## Ba₄Bi₃ThO₁₂ (R3̄), spin-unpolarized
r2SCAN+rVV10 results
crystallographic density Dx: 7.87 g/cm^3
cohesive energy: 5.31 eV per atom
Fermi-level density of states: 0.234 per eV per atom

## W₃Si₂O₁₂ (Pbcn)
r2SCAN+U results
crystallographic density Dx: 5.23 g/cm^3
formation energy ΔEcp relative to the most competing phases: 79 meV atom⁻¹

## Na₄NiO₃ (P2₁/c)
r2SCAN+U results
crystallographic density Dx: 2.95 g/cm^3
formation energy ΔEcp relative to the most competing phases: 93 meV atom⁻¹

## TiNbCN (R3m)
DFT (r2SCAN) results
crystallographic density Dx: 6.65 g/cm^3
cohesive energy: 7.11 eV per atom
Fermi-level density of states: 0.385 per eV per atom

## BeGeN2 (I-42d)
DFT (r2SCAN) results
crystallographic density Dx: 4.95 g/cm^3
formation energy ΔEcp relative to the most competing phases: -158 meV atom⁻¹
cohesive energy: 5.07 eV per atom

## Co3PtGa4 (P4/mmm)
DFT (r2SCAN) results
crystallographic density Dx: 10.77 g/cm^3
formation energy ΔEcp relative to the most competing phases: 66 meV atom⁻¹
cohesive energy: 4.17 eV per atom
Fermi-level density of states: 0.28 per eV per atom

## Na₃CaLaN (P3m1)
vdW-DF-cx results
crystallographic density Dx: 2.43 g/cm^3
formation energy ΔEcp relative to the most competing phases: 66 meV atom⁻¹
Fermi-level density of states: 0.77 per eV per atom

## MgW₂C₃ (P6₃/mmc)
DFT (r2SCAN) results
crystallographic density Dx: 11.13 g/cm^3
formation energy ΔEcp relative to the most competing phases: 248 meV atom⁻¹
cohesive energy: 6.62 eV per atom
Fermi-level density of states: 0.45 per eV per atom

## Lu₂TlC (R3̄m)
DFT (r2SCAN) results
crystallographic density Dx: 11.24 g/cm^3
formation energy ΔEcp relative to the most competing phases: -19 meV atom⁻¹
cohesive energy: 5.16 eV per atom
Fermi-level density of states: 0.38 per eV per atom

## CdIn2SnP4 (I-42m)
r2SCAN+rVV10 results
crystallographic density Dx: 4.79 g/cm^3
formation energy ΔEcp relative to the most competing phases: 0 meV atom⁻¹
cohesive energy: 3.29 eV per atom

## L12 TiAl3 (Pm-3m)
DFT (PBEsol) results
crystallographic density Dx: 3.47 g/cm^3
formation energy ΔEcp relative to the most competing phases: 35 meV atom⁻¹
Fermi-level density of states: 0.59 per eV per atom
measured: TiAl3 (I4/mmm): density = 3.4 g/cm³

## Lu₅Mo₂O₁₂ (C2)
r2SCAN+U results
crystallographic density Dx: 8.74 g/cm^3
formation energy ΔEcp relative to the most competing phases: -1 meV atom⁻¹